Computed values

RPBE ΔSCF on r2SCAN+rVV10 geometries predicts that a Mo atom (in Cl3MoO; bonded to O and 3 Cl, and to 2 O of the surface) of reacted MoOCl4 (split into Cl3MoO (on Mo and O) and Cl (on Mo)) on p(2×1)-O/Mo(110) (0.5 ML, threefold hollow) (coverage 0.89 per nm²) (remark: its lab check passed, but had no case like this; other products may be lower; less sure for a transition metal in a compound) has a core-level Mo 3d5/2 binding energy (from the Fermi level, calibrated to one measured line) of 229.34 eV and a core-level Mo 3d5/2 binding-energy shift (relative to the substrate's own line) of 1.45 eV. PBEsol + non-self-consistent spin-orbit coupling on rescaled r2SCAN geometries gives an unsupported (111) film with a thickness of 0.76 nm, made of RuSi in #221 (9 atomic layers, both faces Si-terminated) a density of states at the Fermi level of 0.420 states/(eV atom). r2SCAN-D4//ωB97X-D3(BJ) predicts that the gas-phase dissociative ionization e⁻ + ZnCl2(OMe2) → ZnCl2 + Me2O⁺ + 2 e⁻ (remark: not checked against measurements) has a thermochemical threshold energy at 0 K of 10.19 eV. r2SCAN meta-GGA predicts that a vacancy of Si next to interstitial H in diamond cubic Si in Fd-3m (charge -1, C3v symmetry, local vibrational mode: the highest of 2, mainly a stretch of Si-H) (remark: the ground state's spin is unsure) has a share of the mode's kinetic energy (on the defect's H) of 0.97, a share of the mode's kinetic energy (on a Si 1.48 Å from the defect's H) of 0.03 and an angle of the motion from a ⟨111⟩ direction (for the defect's H) of 0 degrees.